DFT results

formula; symmetry; system; functional; remark; result
low-density a-InGaZnO4 (ρ = 5.24 g/cm³); -; "In atom (bonded to 5 O; 3.53 Å from the defect) at an O vacancy holding one H (charge +1; as H on metal; the missing O was bonded to 1 In, 1 Ga and 1 Zn; nearest metals Zn at 1.8 Å, In at 2.0 Å, Ga at 2.8 Å, Zn at 3.0 Å and Zn at 3.3 Å)"; HSE06 on r²SCAN geometries; "such values missed their lab check, which had only other elements; a learned potential made the glass; the structure isn't a minimum in HSE06"; quadrupole coupling C_Q of ¹¹⁵In -144 MHz
reaction Ru(acac)2(CO)2* + O* → Ru(acac)2(CO)* + CO2* on Ru(0001); -; acac: acetylacetonate; r²SCAN+rVV10//rev-vdW-DF2; this method puts whole depositions too far uphill; reaction energy (each species adsorbed separately) -0.05 eV
SiH3CH3* dissociation into CH3* and SiH3* on the Ni/Si-terminated NiSi(111) surface; -; -; RPBE//rev-vdW-DF2; not checked against measurements; reaction energy (each species adsorbed separately) -1.14 eV
Si(001)-2×1 with all other surface sites capped by H; -; "band of the scissor of SiH2 bonded to two Si (one mode per cell) at the reacting site before the step Cl* + H* → HCl(g) (with both atoms from the first of two neighbouring top atoms that aren't dimerised (SiH-Cl and SiH-H); each site atom also has an outer H), 2.4 nm² cell"; r²SCAN+rVV10; "not checked against measurements; this method's intensities are noisy on Si and Ge, and weak ones by twofold or more"; infrared intensity (per cell, field normal to the surface) 17 km/mol
SiMe2(NMe2)2 adsorbed on bare Ir(111); -; coverage 0.98 per nm², intact; vdW-DF2; the same calculation in r2SCAN+rVV10 missed its lab check; adsorption energy (negative if bound) -0.89 eV
2,2,6,6-tetramethyl-3,5-heptanedione (enol) adsorbed on amorphous SiO2 with 4.1 OH per nm²; -; coverage 0.34 per nm², intact; r²SCAN+rVV10; "one small patch, and a learned potential made the glass; the surface is metastable, as it has a lower form"; "net Bader charge on the adsorbate 0.04 e; vacuum level shift on adsorption -0.11 eV"
interstitial hydrogen near the interface between SiO2 and Si(110); -; 0.0 Å into the Si from interface 2, bonded to 1 O at charge +1, bonded to 1 Si at charge -1, Fermi level at the VBM of Si, against H2 molecules; HSE06; "one site in one model; not checked against measurements"; formation energy (charge -1) 2.12 eV
gas-phase reaction SiHEt3 → SiEt3 + H; -; -; a collision-limit estimate on ωB97M(2)//PBE0-D3(BJ); not checked against measurements; "log10 of an upper bound on the high-pressure rate constant in s⁻¹ (200 °C) -26.8; log10 of an upper bound on the high-pressure rate constant in s⁻¹ (300 °C) -19.2; log10 of an upper bound on the high-pressure rate constant in s⁻¹ (400 °C) -13.8"
SiHI3 adsorbed on Ru/Si-terminated CsCl-type RuSi(110); -; -; rev-vdW-DF2; this method missed its lab check; "adsorption energy (negative if bound) -1.14 eV; formation energy (against HI(g), SiH4(g) and H2(g)) -3.16 eV"
amorphous In-Ga-Zn-O (In:Ga:Zn = 4:1:1); -; "In atom (bonded to 5 O; 3.13 Å from the defect) at interstitial H (charge +1; as a hydroxyl; nearest metals In at 2.4 Å, In at 2.6 Å, In at 2.7 Å, Zn at 2.7 Å and In at 3.1 Å)"; LAK on r²SCAN geometries; "such values missed their lab check, which had only other elements; a learned potential made the glass"; quadrupole coupling C_Q of ¹¹⁵In 311 MHz
hydroxylated tetragonal SrTiO3(001), SrO-ended, with 3.3 OH that bridge two Sr and 3.3 lattice OH per nm²; -; band of the O-H stretch of hydrogen-bonded OH bonded to two Sr and Ti (4 modes per cell), 1.2 nm² cell; r²SCAN+rVV10; "not checked against measurements; the real surface's full reconstruction is left out"; infrared intensity (per cell, field normal to the surface) 1000 km/mol
gaseous AlH2Me⁺; -; doublet, cation of: dihydrido(methyl)aluminium; ωB97X-D3(BJ); -; "zero-point energy 1.244 eV; lowest harmonic wavenumber 38 cm-1; highest harmonic wavenumber 3257 cm-1"
silyl-transfer reaction Al(CH3)2Cl + SiH2Cl2 → Al(SiHCl2)(CH3)2 + HCl in the gas phase; -; -; CCSD(T)//ωB97X-D3(BJ); not checked against measurements; activation enthalpy at 298 K (from separated reactants, singlet path) 173.5 kJ/mol
O vacancy in amorphous HfO2 stack with TiN(111) electrodes and 5.2 extra O per nm²; -; 1.6 Å from the electrode's outer plane at interface 2, at a site bonded to 3 Hf + 3 Ti, 8.6×10¹³ per cm²; PBEsol; "one site in one model; not checked against measurements"; "formation energy at the electrode's Fermi level (against O2 molecules) 5.00 eV; scavenging energy to move this site's O into the electrode (negative if favourable) (between the electrode's inner atoms) 6.10 eV; scavenging energy to move this site's O into the electrode (negative if favourable) (in a vacancy of N that the electrode already has) 0.47 eV"
Σ51 (551)[1-10] symmetric tilt grain boundary in rock-salt TiN; -; -; r²SCAN; not checked against measurements; "grain boundary energy 2.156 J/m²; excess volume per area 0.34 Å"
the gas-phase protolysis AlH(CH3)2 + N2H4 → Al(NH2NH)(CH3)2 + H2; -; -; ωB97X-D3(BJ); -; "activation entropy at 298 K and 1 bar (from separated reactants, singlet path) -162.6 J/(mol K); zero-point contribution to the activation enthalpy (from separated reactants, singlet path) -3.8 kJ/mol"
Co (cobalt); Fm-3m; B_i migration, ferromagnetic, under 1 bar each of B2H6 and H2, as if the solution stayed dilute and no compound formed; RPBE + harmonic transition-state theory; "this method missed its lab check on diffusivities; beyond the dilute limit, so only a formal value"; "log10 of the permeability in atoms/(m s) (100 °C) 6.0; log10 of the permeability in atoms/(m s) (400 °C) 16.0; log10 of the permeability in atoms/(m s) (800 °C) 20.7"
amorphous Si-O-C network in which 9% of the atoms are C and none are H (model stoichiometry Si42C10O64); -; reaction Si-C + NH3 → Si-NH2 + H-C of one molecule with one Si-C bond, at one 1.97 Å bond picked as typical, with the attacked Si bonded to 3 O and 1 C, and the leaving C to 4 Si at angles of 100°, 110° and 111° to the bond; r²SCAN+rVV10; "the glass is a bond-switching model; rough, as the saddle's unstable mode wasn't resolved"; zero-point correction to the transition-state energy (relative to the free gas and the empty glass) 0.20 eV
4H-silicon carbide; -; F replacing C (FC), on the hexagonal site of C, net spin 1 μB at charge 0 and 0 μB at charge -1, in a metastable form at charge 0; HISS; such values missed their lab check; emission width at 0 K (hole capture at charge -1) 0.51 eV
the reaction HF* + O* → OH* + F* on Cu(111); -; -; rev-vdW-DF2; "this method missed its lab check; a lower minimum lies just before the saddle; the top lies below the separated reactants or products"; activation barrier from the separately adsorbed reactants -0.18 eV
monoclinic hafnia; -; defect pair of La replacing Hf and the H interstitial (La_Hf–H_i), net spin 1 μB at charge +1 and 0 μB at charge 0, in a metastable form at charge 0; DD-r²SCAN; "the host also self-traps holes; such values missed their lab check"; vertical photoionization energy (hole release from charge +1) 2.64 eV
surface reaction CH2CHC(O)CCHC* + O* ⟶ CHCHC(O)CCHC* + OH* on the Mo(110) slab; -; -; harmonic transition-state theory on RPBE//rev-vdW-DF2; -; "log10 of the forward rate constant in s⁻¹ (200 °C, per site at unit coverages) -1.5; log10 of the forward rate constant in s⁻¹ (300 °C, per site at unit coverages) 1.1; log10 of the forward rate constant in s⁻¹ (400 °C, per site at unit coverages) 2.9; log10 of the backward rate constant in s⁻¹ (300 °C, per site at unit coverages) 6.6"
the gas-phase reaction CH3C(NH)NH2 → CH2C(NH)NH2 + H; -; -; CCSD(T)//PBE0-D3(BJ); not checked against measurements; reaction enthalpy at 298 K 399.7 kJ/mol
surface reaction CH3CNCH2_ads → CH2CNCH2_ads + H_ads on RhAl(110), Al/Rh termination; -; -; harmonic transition-state theory on r²SCAN+rVV10//rev-vdW-DF2; the same calculation in rev-vdW-DF2 missed its lab check on barriers; "log10 of the forward rate constant in s⁻¹ (200 °C) 8.9; log10 of the forward rate constant in s⁻¹ (300 °C) 9.6; log10 of the forward rate constant in s⁻¹ (400 °C) 10.1; log10 of the backward rate constant in s⁻¹ (300 °C, per site at unit coverages) 6.1"
gas-phase dissociative electron attachment e⁻ + GaMe2(AsH3) → GaMe(AsH3)⁻ + CH3; -; -; CCSD(T)//ωB97X-D3(BJ); not checked against measurements; thermochemical threshold energy at 0 K 1.48 eV
Rh in place of one Cu atom 1.0 Å below the Al-terminated θ-CuAl2(001) surface; -; -; rev-vdW-DF2; -; "height of Rh above the clean surface's top atoms -0.93 Å; displacement of Rh from the lattice site 0.05 Å; distance from Rh to the nearest Al 2.49 Å; distance from Rh to the nearest Cu 2.57 Å; Bader charge of Rh -3.35 e; largest displacement of a host atom 0.16 Å"
elementary reaction Ru(CH3CH(CH2)CH3)Cl3* → RuCl3* + CH3CH(CH2)CH3* on the Al termination of RuAl(100); -; -; rev-vdW-DF2; "this method puts whole depositions too far uphill; a bond is so stretched that an adsorbate may be little more than its pieces"; reaction energy (each species adsorbed separately) 0.32 eV
an O vacancy in amorphous In-Zn oxide (In:Zn = 5:1); -; Fermi level at the conduction band minimum, against ½O2; DD-PBE0; "a learned potential made the glass; not checked against measurements"; standard deviation over sites of the formation energy (charge +2) 0.67 eV
Hg2AsF6; C2/m; r2SCAN structure, axes a < c < b; r²SCAN + SOC; without dispersion, so weakly bound layers or chains may lie too far apart; product ρλ of resistivity and mean free path (constant mean free path, from the conductivity's mean over directions) 55.3 ×10⁻¹⁶ Ω m²
CH3NH2(ads) → CH3NH(ads) + H(ads) on Si-terminated CoSi2(111); -; -; RPBE//rev-vdW-DF2; not checked against measurements; reaction energy (each species adsorbed separately) -0.09 eV
one aluminum atom on free-standing monolayer 1H-WSe2 with a vacancy of one tungsten and three of its selenium neighbours (cut from the upper face); -; where it lands from below; r²SCAN+rVV10; -; "Bader charge of Al 1.75 e; Hirshfeld moment of Al 0.10 μB; net spin moment 1 μB; shortest Al-Se distance 2.43 Å; shortest Al-W distance 2.66 Å"
2H-WS2 (P63/mmc) with As on 1.56% of the S sites (5.7×10²⁰ cm⁻³); -; bulk layered crystal, periodic array of neutral dopants, at the undoped r2SCAN+rVV10 lattice, no spin-orbit coupling; HSE06 on r²SCAN+rVV10 geometries; not checked against measurements; "band velocity relative to the undoped band's (corrected for the array's band folding, at the Fermi surface) 0.99; spectral weight kept by the unfolded band (at the Fermi surface) 87 %; share of the band on As (at the Fermi surface) 3.2 %; share of the band on the replaced atom before doping (at the Fermi surface) 0.5 %"